According to r2SCAN+rVV10, an inhibitor layer of (3-aminopropyl)triethoxysilane (bound by APTES → SiC9H22NO3* + H*, opening a bond of the surface) on amorphous Si3N4 with 4.3 NH2 and 4.3 NH per nm² (1.16 nm² cell) (remark: this method missed its lab check on layers' densities and losses; one patch of a glass that a learned potential made; sensitive to the site; the slab has a lower form; this layer may not form) has a ΔE per molecule added, θ = 0 → 0.9 nm⁻² of -1.66 eV, a ΔE per molecule added, θ = 0.9 → 1.7 nm⁻² of -1.79 eV and a ΔE per molecule added, θ = 1.7 → 2.6 nm⁻² of -0.93 eV.

According to BEEF-vdW on rescaled rev-vdW-DF2 geometries, the Sb_Si defect in the first atomic layer of Si-terminated t-MoSi₂(112) (remark: the same calculation in rev-vdW-DF2 missed its lab check on pure metals) has an energy change on replacing one silicon atom with antimony drawn from gaseous SbH₃ less 3/2 H₂, the removed atom going to solid silicon of -2.09 eV and a segregation energy relative to the equivalent site 4.4 Å below the surface (negative if this site is favored) of -2.60 eV.

At the r2SCAN+rVV10 level, Er-substituted polar orthorhombic ZrO₂ with Er on 6.25% of cation sites and 1.56% of the O sites vacant to compensate it ((111) thin film under +2% epitaxial strain, equal biaxial, one Zr₃₀Er₂O₆₃ SQS supercell, single-domain, Cartesian 1 along the longest lattice vector of the polar cell, 3 along +P with fluorite as the zero of polarization) (remark: not checked against measurements) shows an e33 of -1.39 C m⁻², an e31 of -2.08 C m⁻², an e32 of -2.06 C m⁻², an e15 of -0.28 C m⁻² and an e24 of 0.78 C m⁻².

At the RPBE on rescaled r2SCAN geometries level, the Al-H pair (Al on Ir's site and interstitial H) in Ir (space group Fm-3m) (108-site supercell, 3.31 Å apart, sharing 3 host neighbours, H beside 6 Ir) (remark: not checked against measurements) shows a binding energy E_b (positive values indicate an attractive interaction) of 0.058 eV.

According to rev-vdW-DF2, the band of the O-H stretch of OH bonded to Si (2 modes per cell) at the reacting site before the step O-H* + Si(nPr)Cl3 → O-SiCl3* + C3H8 on alpha-cristobalite SiO₂ (101) surface carrying 4.9 × 10¹⁴ single silanols/cm² (cell covering 1.6 square nanometres) (remark: not checked against measurements) has a surface-normal component of the infrared intensity per cell of 6.0 km/mol.

At the r2SCAN level, Al-for-Ga substitution with extra H near the interface of a-SiO₂ capping a-InGaZnO₄ (model 2) (4.1 Å into the a-InGaZnO₄ from interface 1) (remark: one site in one model; not checked against measurements) shows an E_reaction (passivation, H₂ reservoir) at E_F = E_midgap of amorphous InGaZnO₄, negative for exothermic of -1.46 eV.

At the B3LYP-D4/C-PCM with 12 explicit outer waters level, [Ni(C₂H₃N)(H₂O)₅]2+ in water (octahedral, triplet, ligand bound by 1 N; ligand, in any protonation state: acetonitrile) shows a mean nickel–ligand nitrogen bond length of 2.053 Å, a ⟨r(Ni–OH2)⟩ of 2.095 Å, a hydrogen-bond number N_HB (donor: solute, acceptor: outer waters) of 9 and a number of hydrogen bonds donated to the solute by outer-shell water molecules of 1.

According to r2SCAN+rVV10//rev-vdW-DF2, the surface reaction CH₃CH₂I_ads → C₂H₅_ads + I_ads on single-crystal Ni(111) (remark: the same calculation in rev-vdW-DF2 missed its lab check; only an estimate, as no saddle converged) has an intrinsic activation energy of the surface step, from the adsorbed reactant of 0.41 eV and an apparent activation barrier, referenced to the gas-phase reactant of -0.78 eV.

According to RPBE, SiH₂ on an otherwise clean W(110) surface (undissociated, 0.88 molecules/nm²) (remark: the same calculation in r2SCAN+rVV10 missed its lab check; at best metastable, as a reacted form is lower in r2SCAN+rVV10) has an adsorption energy, defined as E(adsorbate/surface) − E(surface) − E(free adsorbate) of -4.12 eV.

At the HSE06-D3(BJ)//r2SCAN+rVV10 level, gaseous GaF2(CH3) (remark: only r2SCAN+rVV10 has a lab check's verdict) shows a ΔE for 2 monomers → dimer, per dimer of -1.68 eV.

According to PBEsol, HfN (space group Fm-3m) (in shear on (001) along [110], other stresses relaxed) has a τ_true at shear strain γ = 21% of 26.7 GPa, a τ_true at shear strain γ = 24.5% of 29.5 GPa, a τ_true at shear strain γ = 28% of 31.0 GPa, a τ_true at shear strain γ = 29.8% of 31.1 GPa, a τ_true at shear strain γ = 31.5% of 31.0 GPa and a τ_true at shear strain γ = 33.2% of 30.3 GPa.

According to PBE0-D3(BJ)//ωB97X-D3(BJ), the gas-phase ion-pair formation e⁻ + AlMe(SH) → Al(SH)⁺ + CH3⁻ + e⁻ (remark: not checked against measurements) has a thermochemical threshold E_th(0 K) of 10.33 eV.